formula	symmetry	case	functional	remark	result
wurtzite GaN	P63mc	Ce on Ga's site, charge +1	GGA-PBEsol	-	on-site force constant of Ce (softest direction) 15.2 eV/Å²; on-site force constant of Ce (intermediate direction) 18.3 eV/Å²; on-site force constant of Ce (stiffest direction) 18.3 eV/Å²
pristine Mo(110)	-	C atom (bonded to 2 H and 2 C; C-C 1.53 to 1.54 Å) of intact adsorbed BuPO3H2, coverage 0.65 per nm²	r²SCAN on r²SCAN+rVV10 geometries	-	Bader charge of C (ground state) 0.03 e; Bader charge of C (with the core hole, counting its charge) -1.05 e; adsorbate's gain of Bader electrons with the core hole (which overstates the charge transfer) 0.34
a-In2O3	-	O atom (bonded to 4 In; 3.59 Å from the defect) at an O vacancy with one H 3.3 Å away (charge -1; as H on metal; the missing O was bonded to 3 In; the metals nearest to the vacant site are In at 1.4 Å, In at 1.9 Å, In at 2.3 Å, In at 3.1 Å and In at 3.8 Å)	r²SCAN	not checked against measurements; a learned potential made the glass; metals trap two of the electrons, and in HSE06 such forms are almost never as stable as charge +1; without the cell's charged background, about 0.2 eV higher per unit of positive charge; with the core hole its sign may differ	initial-state O 1s binding-energy shift (relative to its element's mean in the defect-free film) -0.16 eV; initial-state O 1s binding-energy shift (relative to the same atom without the defect) -0.08 eV
first intermediate of H2O2-mediated aqueous oxidation of the Ge-Si bond in Ge(SiH3)(OH)F-SiH3, a cluster representing SiGe	-	3 further explicit waters, etchant at 1 mol/L, multistep oxidation; at this point: with the bond whole	B3LYP-D4/C-PCM	-	Ge-Si distance (bond to the leaving group) 2.708 Å
4H-SiC	No. 186	O_C-Ga_Si associate, in its lowest form at each charge	r²SCAN	not checked against measurements	lowest principal value of the elastic dipole (positive if it expands the crystal) (charge 0) 3.2 eV; middle principal value of the elastic dipole (positive if it expands the crystal) (charge 0) 4.1 eV; highest principal value of the elastic dipole (positive if it expands the crystal) (charge 0) 14.2 eV
OH-terminated α-cristobalite SiO2(101) bearing 4.9 single Si–OH groups per square nanometer	-	C atom (in C4H12NO3Si; bonded to N and 3 C) of the adsorbed product of the step O-SiH2(NHtBu)* + O3 → O-SiH(NHtBu)(OOOH)* (earlier: SiH2(NHtBu)2 binds at O-H and loses NHtBu as tBuNH2), coverage 0.61 per nm²	r²SCAN on r²SCAN+rVV10 geometries	the product may have lower forms	Bader charge of C (ground state) 0.38 e; Bader charge of C (with the core hole, counting its charge) -0.70 e; adsorbate's gain of Bader electrons with the core hole (which overstates the charge transfer) 0.09
interphase-boundary diffusion of Cl along coincidence-matched Rh(111)/N-terminated WC-prototype TaN(0001)	-	matched at 16:13 surface cells, rotated by 13.9°, TaN strained by 1.5% and 1.5%	RPBE	the same calculation in r2SCAN missed its lab check; an idealized interface	activation energy including any defect formation (along [-101]) 1.70 eV; activation energy including any defect formation (along [1-21]) 1.70 eV; activation energy in the easiest direction minus the bulk's -0.90 eV; activation energy in the easiest direction minus the bulk's, plus the segregation energy -2.73 eV
a-In-Ga-O (cation ratio In:Ga = 1:5)	-	O atom (neighbours Ga at 1.80 Å (which has 4 O), Ga at 1.93 Å (5 O), Ga at 1.93 Å (4 O); 3.21 Å from the defect) at interstitial H (charge -1; as H on metal; nearest metals Ga at 1.5 Å, Ga at 2.3 Å, Ga at 2.9 Å, Ga at 3.3 Å and In at 3.4 Å)	r²SCAN ΔSCF	not checked against measurements; a learned potential made the glass; usually not the lowest form at this charge; without the cell's charged background, about 0.2 eV higher per unit of positive charge	core-level O 1s binding-energy shift (relative to its element's mean in the defect-free film) 0.24 eV
MoHCp2 adsorbed on Si-terminated Mo5Si3(110)	-	-	rev-vdW-DF2	-	C-H bond length within the adsorbate 1.19 Å; Mo-H bond length within the adsorbate 1.70 Å
rutile TiO2	-	point defect Ir_Ti, charge +2, spin 3/2, about D2h symmetry, nucleus: O with 1 Ir at 1.90 Å and 2 Ti at 2.06 Å, 1.9 Å from the atom with the most spin, mean of 4 alike	PBEsol on HSE06 geometries	-	isotropic ¹⁷O hyperfine coupling a -2.56 MHz; axial ¹⁷O hyperfine coupling b (A∥ = a + 2b) 6.85 MHz; quadrupole coupling eQVzz/h of ¹⁷O -3.38 MHz; net spin on the atom (in its Voronoi cell) 0.260 electrons
W(001)/orthorhombic Hf0.5Zr0.5O2/W(001) stack	-	W atom (bonded to 1 H at 1.85 Å and 10 W at 2.70 to 3.24 Å; bonded to the added H; 3.1 Å into the electrode from the electrode's outer plane that the polarization points towards) at interstitial H (3.0 Å into the electrode from the electrode's outer plane that the polarization points towards) in a stack	PBEsol ΔSCF on r²SCAN geometries	atoms' shifts narrowly missed their lab check; one small model of the interface	core-level W 4f7/2 binding energy (from the Fermi level, calibrated to one measured line) 31.11 eV; core-level W 4f binding-energy shift (relative to the mean line inside the electrode without the defect) 0.07 eV; initial-state part of the W 4f shift (relative to the mean line inside the electrode without the defect) 0.10 eV; final-state (screening) part of the W 4f shift (relative to the mean line inside the electrode without the defect) -0.03 eV
H:Si(001)-2×1	-	reaction GeH3SiH3(g) + H* → SiH3* + GeH4(g) (exchange with a surface group; the molecule's Si atom gives one of its own H atoms to the leaving group, and takes the surface's) at a surface Ge atom next to Si, 2.36 nm² cell	r²SCAN+rVV10	-	zero-point correction to the activation barrier (from the adsorbed state) -0.09 eV; zero-point correction to the transition-state energy (relative to the separated reactants) -0.06 eV; zero-point correction to the adsorption energy before reaction 0.03 eV; zero-point correction to the reaction energy (from the separated reactants to the separated products) -0.01 eV